interstitial Ga in amorphous LaAlO3, charge state q = +3, lowest-energy site per supercell, averaged over supercells; r2SCAN meta-GGA (remark: this method missed its lab check; a learned potential made the glass); nearest-neighbour distance from Ga: 1.87 Å